SrTiO₃–SrHfO₃ perovskite superlattice with (001) orientation, 1:1 cation layers per repeat, no external stress
functional: PBEsol
remark: not checked against measurements
energy with respect to 0.5 SrTiO₃ + 0.5 SrHfO₃ in their perovskite phases: 59.3 meV per formula unit